Calculated properties

Crystal  Space group  Case  Method  Remark  Result
MnFe4Pt4Ni  P4mm  Ru_Fe (site 2 of 4), 25% Ru doping  LDA  not the ground state  N(E) within ~0.4 eV of EF 1.158 states/eV per atom; spin polarisation of the electronic states near the Fermi level -21.54 %; net spin magnetic moment per cell 13.06 μ_B; largest on-site spin moment 3.308 μ_B
Ti3V2C5  C2/m  -  PBEsol  -  N(E) within ~0.2 eV of EF 0.337 states/eV per atom; VRH shear modulus G 210.9 GPa; Young's modulus E in the Hill approximation 509.9 GPa; ν_VRH 0.209; polycrystalline longitudinal sound velocity 10.29 km s⁻¹; transverse wave speed cT in a polycrystalline solid 6.246 km s⁻¹